Simulation summary

| formula | case | theory | remark | result |
|---|---|---|---|---|
| gas-phase ion-pair formation e⁻ + TaEtCl3 → TaEtCl2⁺ (rearranged) + Cl⁻ + e⁻ | - | B2GP-PLYP-D3(BJ)//ωB97X-D3(BJ) | not checked against measurements | 0 K thermochemical threshold energy 7.80 eV |
| EtOH adsorbed on β-Si3N4(0001) with 6.0 F and 6.0 NH per nm² | non-dissociative adsorption, θ = 0.67 nm⁻² | rev-vdW-DF2//r2SCAN+rVV10 | not checked against measurements | adsorption energy, negative when adsorption is favourable -0.51 eV |
| the Σ43 (335)[1-10] symmetric tilt grain boundary in fluorite CoSi2 | - | PBEsol | not checked against measurements; may include another fault beside the boundary; a lower structure may exist; may depend on the cell's size | GBE (grain boundary energy) 1.052 J m-2 |
| substitutional Al impurity at a lattice site 4.4 Å beneath the (110) surface of Mo | - | rev-vdW-DF2 | - | height h of Al above the top atoms of the bare surface -4.40 Å; Al offset from the lattice site 0.03 Å; nearest-neighbor Al–Mo distance 2.74 Å; Al Bader charge 0.96 e; maximum host-atom displacement Δr_max 0.05 Å |
| metathesis reaction WF6 + Al(CH3)2Cl → WClF5 + Al(CH3)2F in the gas phase | - | ωB97M-V//ωB97X-D3(BJ) | not checked against measurements | ΔHr(T = 298 K) 19.4 kJ/mol; free enthalpy of reaction ΔrG at 100 °C and 1 bar 13.2 kJ/mol; free enthalpy of reaction ΔrG at 200 °C and 1 bar 11.6 kJ/mol; free enthalpy of reaction ΔrG at 300 °C and 1 bar 9.9 kJ/mol; free enthalpy of reaction ΔrG at 400 °C and 1 bar 8.3 kJ/mol |
| Si_2O≡Si dangling bond near the Si(001)/HfO2 interface | 0.4 Å into the Si from interface 1, the upper (001) face of Si against HfO2, total charge 0, reaction: Si• + HF → Si-F + H | HISS | one path at one site in one model; the released atom ends up bonded, not free; an end point may not be fully relaxed; the path dips below its start; the reactants have a lower arrangement; not checked against measurements | energy of the reaction-path starting point relative to the neutral dangling bond and HF at infinite separation 0.11 eV |
| amorphous InGaZnO4 (cooled at 270 K/ps) | O atom (bonded to 2 Ga and 2 Zn at 1.90 to 2.26 Å), defect-free, quenched sample 3 | r²SCAN | such values missed their lab check; a learned potential made the glass | ¹⁷O quadrupolar coupling constant C_Q 4.39 MHz; quadrupole asymmetry parameter η 0.73 |
| CH3CH2CH2CH* dissociation to CH3CH2CH2C* + H* over Si-terminated HfSi(210) (lattice constants b < c < a) | - | rev-vdW-DF2 | not checked against measurements | reaction energy E_rxn, non-interacting separate adsorbates 0.40 eV |